Calculated properties

an O vacancy with added Se near the interface of amorphous Al2O3 on amorphous InGaZnO4, 0.2 Å into the amorphous InGaZnO4 from interface 1 by HSE06 (remark: one site in one model; a lower structure may be missing; the passivant doesn't stay bonded at the defect; includes a wider rearrangement of the stack; an unsure charge correction; its depth differs with its charge; not checked against measurements) => E$_{b}$(Se) at E$_{F}$ = E$_{V}$ of a-InGaZnO$_{4}$ (vs. free Se atom, E$_{b}$ > 0 means bound) 8.24 eV